{"compound": "Cs8Zr4Ti6Ge6O35Te", "space_group": "P1", "method": "DFT (r2SCAN)", "magnetic moment [μB/atom]": 0.00}
{"compound": "tetragonal ordered Ni4Ga0.5Al0.5", "space_group": "P4/mmm", "method": "DFT (r2SCAN)", "formation energy [eV/atom]": -0.27}
{"compound": "Cu8TiTe4I4", "space_group": "F-43m", "method": "DFT-PBEsol", "formation energy [eV/atom]": -0.19}
{"compound": "MgWO4", "space_group": "Cmcm", "expt.": "MgWO4 (P2/c): density 6.89 g/cm³", "method": "r2SCAN+U", "density [g/cm³]": 5.70, "energy above competing phases [meV/atom]": 69}
{"compound": "triclinic CsLi11TaSb3S16", "space_group": "P-1", "method": "r2SCAN+rVV10", "magnetic moment [μB/atom]": 0.00}
{"compound": "tetragonal magnesium cadmium hafnium oxide MgCdHfO4", "space_group": "P4122", "method": "r2SCAN+rVV10", "density [g/cm³]": 7.09, "energy above competing phases [meV/atom]": 41, "cohesive energy [eV/atom]": 5.89}
{"compound": "trigonal La6SnGe2S14", "space_group": "P3", "method": "hybrid DFT (HSE06)", "theoretical least direct gap [eV]": 1.71, "theoretical band gap with spin-orbit coupling [eV]": 1.46}
{"compound": "tetragonal Zr(TeO3)2", "space_group": "P41212", "method": "hybrid DFT (HSE06)", "theoretical band gap [eV]": 4.54}
{"compound": "tetragonal NaCu5Cd2Ga4 intermetallic", "space_group": "P4/mbm", "method": "DFT (r2SCAN)", "volume [Å³/atom]": 15.6}
{"compound": "orthorhombic LaCoSn2 intermetallic", "space_group": "Cmcm", "system": "(100)-oriented surface", "method": "DFT (r2SCAN)", "work function [eV]": 3.78}
{"compound": "IrN4F2", "space_group": "I41/a", "method": "r2SCAN+rVV10", "shear modulus [GPa]": 9, "Young's modulus [GPa]": 23}
{"compound": "monoclinic Y3MgONSe3", "space_group": "P21/m", "method": "r2SCAN+rVV10", "bulk modulus [GPa]": 76}